monoclinic Zr5AlPb2 (C2/c), Ge(Al), 1-in-4 replacement
functional: DFT-PBEsol
DOS within ~0.4 eV of E_F: 0.915 states/eV per atom

rhombohedral TiTa2VC3 (R3m), B(C) (next to 3 Ta and 3 V), 1-in-12 replacement
functional: DFT-HSE06
remark: doubtful: the average over energy may be far from the value at the Fermi level itself, and can even change the other way
DOS within ~0.4 eV of E_F: 0.405 states/eV per atom

orthorhombic Ti4TaV3Si8 (Pmm2), Va(Ti) (q = 0) (site 3 of 4), calculated in a cell of 32 atoms
functional: r2SCAN+SOC
DOS within ~0.4 eV of E_F: 0.595 states/eV per atom

tetragonal AuAg2 (I4/mmm), Cu(Ag), 1-in-18 replacement
functional: DFT-r2SCAN
DOS within ~0.4 eV of E_F: 0.267 states/eV per atom

V2Al3 (Cmcm)
functional: DFT-PBEsol
DOS within ~0.4 eV of E_F: 0.864 states/eV per atom

tetragonal Sr3BiS4 (I4/mmm), Vac(S) (q = 0) (next to 1 Bi and 5 Sr), calculated in a cell of 32 atoms
functional: DFT-r2SCAN
DOS within ~0.4 eV of E_F: 0.275 states/eV per atom

Pd5ZnP (P4/mmm), Cl substituting for P, 1 in 4
functional: DFT-HSE06
DOS within ~0.4 eV of E_F: 0.231 states/eV per atom

L12 AuCu3 (Pm-3m), Ni(Cu), 1-in-24 replacement
functional: DFT-PBEsol
DOS within ~0.4 eV of E_F: 0.324 states/eV per atom

hexagonal indium bismuthide (P-6m2), Ge(In), 1-in-18 replacement
functional: DFT (LDA)
remark: doubtful: the cells may differ in a second way, such as a distortion that only some of them made, so their differences needn't come from the stated change
DOS within ~0.4 eV of E_F: 0.495 states/eV per atom

cubic LaYPdCu (F-43m), Ni(Cu), 1-in-8 replacement
functional: DFT-PBEsol
DOS within ~0.4 eV of E_F: 0.788 states/eV per atom

monoclinic VMo2NbS8 (Cm), Va(Mo) (q = 0) (site 2 of 2), calculated in a cell of 24 atoms
functional: r2SCAN+D3(BJ)
remark: doubtful: the cell, or its vacuum, may be too small for this result
DOS within ~0.4 eV of E_F: 0.358 states/eV per atom

tetragonal La2Rh4AgAs3 (P-4m2), Ag(La) (q = 0), calculated in a cell of 30 atoms
functional: HSE12s
DOS within ~0.4 eV of E_F: 0.376 states/eV per atom

tetragonal Sc4Rh3Cu (P4/mmm), N(i) (q = 0), calculated in a cell of 32 atoms
functional: BEEF-vdW
DOS within ~0.4 eV of E_F: 0.489 states/eV per atom

tetragonal ZrPt5Sb (P4/mmm)
functional: DFT-PBEsol
DOS within ~0.4 eV of E_F: 0.445 states/eV per atom

cubic Nb6FeRh (Pm-3), Vac(Fe) (q = 0), calculated in a cell of 32 atoms
functional: DFT-PBEsol
DOS within ~0.4 eV of E_F: 0.979 states/eV per atom

MgY3N (Pm-3m)
functional: r2SCAN-L
DOS within ~0.4 eV of E_F: 0.847 states/eV per atom

tetragonal NbRh2Zn (I4/mmm), Vac(Rh) (q = 0), calculated in a cell of 32 atoms
functional: SG4
DOS within ~0.4 eV of E_F: 0.466 states/eV per atom

hexagonal SrZn5 (P6/mmm), Al(Zn) (6-fold site), 1-in-30 replacement
functional: DFT-HSE06
DOS within ~0.4 eV of E_F: 0.326 states/eV per atom

orthorhombic SnSi3CGe3 (Amm2)
functional: HSE12s
DOS within ~0.4 eV of E_F: 0.215 states/eV per atom

La4CoBi2 (Cmmm)
functional: vdW-DF-cx
DOS within ~0.4 eV of E_F: 0.693 states/eV per atom

rock-salt YTe (Fm-3m)
functional: DFT-HSE06
DOS within ~0.4 eV of E_F: 0.582 states/eV per atom
modulus of rigidity (Hill average): 20.09 GPa
Young's modulus (Voigt–Reuss–Hill average): 54.80 GPa
elastic stiffness c11: 171.0 GPa
elastic stiffness c12: 15.39 GPa
elastic stiffness c44: 4.10 GPa

monoclinic Ti7Sn4 (C2/m)
functional: r2SCAN+D3(BJ)
DOS within ~0.4 eV of E_F: 0.940 states/eV per atom

hexagonal Zr4AlC2Sb (P-6m2), Vac(Zr) (q = 0) (site 2 of 2), calculated in a cell of 32 atoms
functional: DFT-HSE06
DOS within ~0.4 eV of E_F: 0.397 states/eV per atom

Zr2TiMo3N6 (P312), neutral Zr-on-Mo antisite (site 1 of 3), 36-atom cell
functional: HISS
DOS within ~0.4 eV of E_F: 0.214 states/eV per atom

hexagonal Ru5Si3 (P6_3/mcm), H(i) (q = 0), calculated in a cell of 32 atoms
functional: r2SCAN+SOC
DOS within ~0.4 eV of E_F: 0.657 states/eV per atom

Ir4In3Sn3 (P2/m)
functional: OFR2
DOS within ~0.4 eV of E_F: 0.376 states/eV per atom

monoclinic hafnium disilicide (C2/c), Nb(Hf), 1-in-10 replacement
functional: optPBE-vdW
DOS within ~0.4 eV of E_F: 0.300 states/eV per atom

trigonal Ta2WSe2Te4 (P3m1), As(Se) (site 1 of 2), 1-in-8 replacement
functional: rVV10
remark: doubtful: the cells may differ in a second way, such as a distortion that only some of them made, so their differences needn't come from the stated change
DOS within ~0.4 eV of E_F: 0.638 states/eV per atom

Y2Zn5Si (P21/m), neutral Zn vacancy (5-fold site), 32-atom cell
functional: DFT-HSE06
DOS within ~0.4 eV of E_F: 0.317 states/eV per atom

PtPd9Sn2 (P4/mmm)
functional: DFT-r2SCAN
DOS within ~0.4 eV of E_F: 0.840 states/eV per atom

orthorhombic SnSi5C2 (Pmm2)
functional: DFT-HSE06
DOS within ~0.4 eV of E_F: 0.214 states/eV per atom

tetragonal Ba2AgZn4Ge3 (P-4m2)
functional: DFT-PBEsol
DOS within ~0.4 eV of E_F: 0.343 states/eV per atom